DFT results

Experimentally, Ho (P63/mmc) has an ordered moment of 9.7 μB (for Ho, neutron diffraction). rVV10 predicts that hcp Ho (space group P6_3/mmc, #194) (remark: 4f moments left out) has a spin moment of Ho of 0.00 μB.